Formula & Symmetry & Case & Method & Result \\
\hline
trigonal RbSc$_{6}$N$_{3}$S$_{4}$ & No. 164 & - & r2SCAN meta-GGA & atomic volume 16.1 Å³ per atom \\
trigonal KSc$_{3}$Zr$_{2}$S$_{6}$ & No. 164 & (0001) slab & r2SCAN meta-GGA & E$_{vac}$ − E$_{F}$ 2.10 eV \\
Ca2GaSbO6 & R-3 & - & r2SCAN+rVV10 & net spin moment 0.00 μB/atom \\
Hf2(CN2)N2 & P-3m1 & - & r2SCAN meta-GGA & bulk modulus 179 GPa \\
rhombohedral YZrAs$_{2}$ & No. 166 & - & DFT (PBEsol) & calculated density 6.38 g/cm3; energy above the convex hull of competing phases 21 meV/atom; electronic density of states at the Fermi level N(E$_{F}$) 0.45 per eV per atom \\
rhombohedral ScZr$_{2}$TlB$_{5}$ & No. 166 & - & r2SCAN meta-GGA & calculated density 7.23 g/cm3; atomisation energy per atom 6.25 eV/atom; electronic density of states at the Fermi level N(E$_{F}$) 0.207 per eV per atom \\
tetragonal Sc$_{2}$CuSi & No. 109 & - & r2SCAN+rVV10 & net spin moment 0.00 μB/atom \\
orthorhombic W$_{3}$Ni$_{4}$Pt$_{2}$ & No. 63 & - & r2SCAN meta-GGA & bulk modulus 289 GPa \\
monoclinic La$_{4}$LuON$_{4}$ & No. 12 & (001) slab & r2SCAN+rVV10 & surface energy γ 1.08 J m⁻² \\
tetragonal Cu$_{3}$NbO$_{4}$ & No. 121 & (110) slab & r2SCAN meta-GGA & surface energy γ 0.23 J m⁻² \\
trigonal Zn$_{4}$Re$_{2}$Te$_{5}$O$_{26}$ & No. 147 & - & r2SCAN+rVV10 & modulus of rigidity (G) 45 GPa; modulus of elasticity 110 GPa \\
triclinic Mg$_{2}$TlSn$_{2}$As$_{5}$ & No. 1 & - & r2SCAN+rVV10 & ΔH$_{f}$ -0.29 eV/atom \\
orthorhombic Zr$_{3}$O$_{3}$N$_{2}$ & No. 63 & - & TASK & computed difference between the minimum direct gap and the fundamental gap with the TASK functional 0.15 eV \\
trigonal In$_{2}$GaAs$_{3}$ & No. 156 & - & HSE06 hybrid DFT & computed direct gap E$_{g}$^dir 0.33 eV; computed SOC-corrected band gap 0.20 eV \\
monoclinic Pb$_{2}$Te$_{3}$ & No. 15 & - & r2SCAN+rVV10 & ΔH$_{f}$ -0.31 eV/atom \\
tetragonal RaRh$_{2}$P$_{4}$ & No. 139 & (211) slab & r2SCAN meta-GGA & surface energy γ 0.65 J m⁻² \\
hexagonal Ra$_{2}$CeOsO$_{6}$ & No. 194 & - & r2SCAN meta-GGA & maximum atomic magnetic moment μ$_{max}$ 0.57 μB; μ$_{0M}$ 0.00 T; magnetic energy difference ΔE = E$_{other}$ − E$_{FM}$ (lowest-energy other order) -6 meV per magnetic atom \\
tetragonal Mg$_{4}$Zn$_{2}$As$_{2}$Te$_{3}$ & No. 119 & - & G0W0 with spin-orbit coupling & computed band-gap energy 1.26 eV \\
tetragonal KSrMg$_{2}$Sn$_{2}$ & No. 129 & - & a learned potential, on slabs that it relaxed and DFT didn't & average surface energy of the equilibrium crystal shape from slabs relaxed with a machine-learned potential rather than DFT 0.37 J m⁻²; Wulff area fraction of the main facet family from slabs relaxed with a machine-learning potential but not with DFT 63 %; flatness of the equilibrium crystal shape from slabs relaxed with a machine-learning potential rather than DFT 3.4; Wulff shape elongation (MLIP-relaxed slabs, no DFT relaxation) 1; Wulff shape sphericity (MLIP-relaxed slabs, no DFT relaxation) 0.73 \\
trigonal Ag$_{3}$TiCl$_{6}$ & No. 163 & - & r2SCAN meta-GGA & calculated density 4.12 g/cm3; energy above the convex hull of competing phases 36 meV/atom; atomisation energy per atom 3.25 eV/atom \\
rhombohedral CaZrS$_{3}$ & No. 148 & - & r2SCAN meta-GGA & ΔH$_{f}$ -2.03 eV/atom \\
tetragonal Zr$_{5}$Ni$_{6}$Sn$_{5}$ & No. 119 & - & r2SCAN meta-GGA & bulk modulus 137 GPa \\
trigonal K$_{2}$Na$_{4}$Sr$_{12}$O$_{15}$ & No. 164 & - & r2SCAN+rVV10 & energy cost of exfoliation per unit area (ΔE$_{exf}$) 9.0 meV Å⁻² \\
NaHf20Al5Te10 & P4/m & - & r2SCAN+rVV10 & computed band-gap energy 0.00 eV \\